Au₂Rb₂SSe in Amm2 / r²SCAN+rVV10 / nearest neighbours (Au–S): 2.32 Å / nearest neighbours (Au–Se): 2.43 Å / nearest neighbours (Rb–Se): 3.38 Å / nearest neighbours (Rb–S): 3.39 Å
C₂MnO₆Tl in P1̄ / r²SCAN+U / nearest neighbours (C–O): 1.26 Å / nearest neighbours (Mn–O): 1.94 Å / nearest neighbours (Tl–O): 2.83 Å
AlMg₁₆Sr₂ in R3m / DFT-r2SCAN / nearest neighbours (Mg–Al): 2.92 Å / nearest neighbours (Mg–Mg): 2.99 Å / nearest neighbours (Sr–Al): 3.55 Å / nearest neighbours (Sr–Mg): 3.69 Å
RbLiPuBr5 in C2/c / r²SCAN+U / nearest neighbours (Li–Br): 2.53 Å / nearest neighbours (Pu–Br): 2.88 Å / nearest neighbours (Rb–Br): 3.41 Å
Sr2Ag4ZnAl3 in P-4m2 / DFT-r2SCAN / nearest neighbours (Ag–Al): 2.62 Å / nearest neighbours (Ag–Zn): 2.65 Å / nearest neighbours (Sr–Zn): 3.47 Å
GeNi₈Sc₃ in R3m / DFT-r2SCAN / nearest neighbours (Ni–Ni): 2.38 Å / nearest neighbours (Ni–Ge): 2.57 Å / nearest neighbours (Sc–Ni): 2.70 Å
Bi₂Cs₃Na₂Rb in P3m1 / r²SCAN+rVV10 / nearest neighbours (Na–Bi): 3.37 Å / nearest neighbours (Rb–Na): 3.87 Å / nearest neighbours (Cs–Na): 3.92 Å / nearest neighbours (Cs–Bi): 3.93 Å
AgBa₆N in R3̄ / DFT-r2SCAN / nearest neighbours (Ba–N): 2.80 Å / nearest neighbours (Ba–Ag): 3.41 Å
FeGaZr in Imma / DFT-r2SCAN / nearest neighbours (Fe–Fe): 2.54 Å / nearest neighbours (Fe–Ga): 2.56 Å / nearest neighbours (Zr–Fe): 2.94 Å
Mo₃Se₄Te₄W in P3m1 / r²SCAN+rVV10 / nearest neighbours (Mo–Se): 2.55 Å / nearest neighbours (Mo–Te): 2.70 Å / nearest neighbours (W–Te): 2.70 Å
BaGeNa₂Te₄ in I4̄2m / r²SCAN+rVV10 / nearest neighbours (Ge–Te): 2.61 Å / nearest neighbours (Na–Te): 3.19 Å / nearest neighbours (Ba–Te): 3.50 Å
B₃Fe₄ in Pnma / DFT-r2SCAN / nearest neighbours (B–B): 1.75 Å / nearest neighbours (Fe–B): 2.05 Å
CrFe₃Nb₂ in P6₃/mmc / DFT-r2SCAN / nearest neighbours (Fe–Fe): 2.39 Å / nearest neighbours (Cr–Fe): 2.46 Å / nearest neighbours (Nb–Cr): 2.84 Å
NaLiZnS2 in P3m1 / DFT-r2SCAN / nearest neighbours (Zn–S): 2.31 Å / nearest neighbours (Li–S): 2.35 Å / nearest neighbours (Na–S): 2.82 Å
AgAu₄Mg₂Sr in R3̄m / DFT-r2SCAN / nearest neighbours (Mg–Au): 2.72 Å / nearest neighbours (Ag–Au): 2.76 Å / nearest neighbours (Sr–Au): 3.27 Å
RbLi2BiI6 in R-3 / r²SCAN+rVV10 / nearest neighbours (Li–I): 2.97 Å / nearest neighbours (Bi–I): 3.08 Å / nearest neighbours (Rb–I): 3.62 Å
CuY₂Zn in Fm3̄m / DFT-r2SCAN / nearest neighbours (Y–Cu): 3.04 Å / nearest neighbours (Y–Zn): 3.04 Å
Ba₂Se₃Y in P3̄m1 / r²SCAN+rVV10 / nearest neighbours (Y–Se): 2.95 Å / nearest neighbours (Ba–Se): 3.21 Å
Ca2H3I in P-3m1 / DFT-r2SCAN / nearest neighbours (Ca–H): 2.27 Å / nearest neighbours (H–H): 2.52 Å / nearest neighbours (Ca–I): 3.31 Å
CoFe in P3̄m1 / DFT-r2SCAN / nearest neighbours (Fe–Co): 2.42 Å
Au₄GeIn₃ in Pmm2 / DFT-r2SCAN / nearest neighbours (Au–Ge): 2.68 Å / nearest neighbours (Au–In): 2.73 Å
Ga₃PtY in I4mm / DFT-r2SCAN / nearest neighbours (Pt–Ga): 2.41 Å / nearest neighbours (Y–Ga): 3.12 Å
Na3NpV2S6 in C2/m / DFT-r2SCAN / nearest neighbours (V–S): 2.50 Å / nearest neighbours (Np–S): 2.67 Å / nearest neighbours (Na–S): 2.77 Å
Bi₂Ir₃S₂ in C2/m / DFT-r2SCAN / nearest neighbours (Ir–S): 2.30 Å / nearest neighbours (Ir–Bi): 2.77 Å
Cl₁₂Cu₅Fe in P1̄ / r²SCAN+U+rVV10 / nearest neighbours (Cu–Cl): 2.28 Å / nearest neighbours (Fe–Cl): 2.39 Å
ErRbSSe in R3m / r²SCAN+rVV10 / nearest neighbours (Er–S): 2.75 Å / nearest neighbours (Er–Se): 2.84 Å / nearest neighbours (Rb–S): 3.31 Å
LiLu₂Se₃ in Immm / DFT-r2SCAN / nearest neighbours (Li–Se): 2.77 Å / nearest neighbours (Lu–Se): 2.78 Å
AgHfSc in C2/m / DFT-r2SCAN / nearest neighbours (Hf–Hf): 2.88 Å / nearest neighbours (Sc–Ag): 2.92 Å
CTa₂Zn in P6₃/mmc / DFT-r2SCAN / nearest neighbours (Ta–C): 2.17 Å / nearest neighbours (Ta–Zn): 2.83 Å
NiPtTaV in Pmmm / DFT-r2SCAN / nearest neighbours (Ni–Pt): 2.66 Å / nearest neighbours (Ta–V): 2.66 Å
LuO₆RuSr₂ in P2₁/c / DFT-r2SCAN / nearest neighbours (Ru–O): 1.95 Å / nearest neighbours (Lu–O): 2.17 Å / nearest neighbours (Sr–O): 2.54 Å
AlBaSn₃ in I4mm / DFT-r2SCAN / nearest neighbours (Al–Sn): 2.76 Å / nearest neighbours (Ba–Al): 3.69 Å